KAsS₃ (#4) by r2SCAN + SOC => r2SCAN band gap with spin-orbit coupling 2.05 eV
gold (#229) by r2SCAN meta-GGA => electronic density of states at the Fermi level N(EF) 0.27 per eV per atom
C₅H₅N₅O₂ (#2) by r2SCAN+rVV10 => avg. Bader vol. (C) 8.3 Å³, avg. Bader vol. (H) 5.7 Å³, avg. Bader vol. (O) 16.1 Å³, avg. Bader vol. (N) 12.6 Å³
CaZnSnF₆ (#149) by r2SCAN shifted to the HSE06 gap => ordinary index no at 589 nm (E ⊥ c) 1.66, nc(589 nm) 1.65